Q: What does HSE06 give for Li$_{3}$AlSe$_{3}$ (space group P1)?
A: The calculated VBM–CBM gap is 3.60 eV.

Q: What does r2SCAN give for ordered Ba$_{0.5}$Sr$_{0.5}$Al$_{3}$ (space group Pmma)?
A: The ΔH$_{f}$ is -0.25 eV/atom.

Q: What does r2SCAN give for half-Heusler YPdBi(100)?
A: The E$_{vac}$ − E$_{F}$ is 3.53 eV.

Q: What does r2SCAN give for Ca$_{3}$GaN$_{3}$ (space group P6$_{3}$/m)?
A: The crystallographic density D$_{x}$ is 3.44 g/cm3 and the cohesive energy E$_{c}$ is 4.31 eV/atom.